Task: estimate the r2SCAN meta-GGA result for the point defect Ni_{Al} in rhombohedral aluminum trifluoride.
Answer: Ni–F nearest-neighbour bond length for charge -1 1.96 Å and off-centre displacement of the Ni atom at charge -1 0.00 Å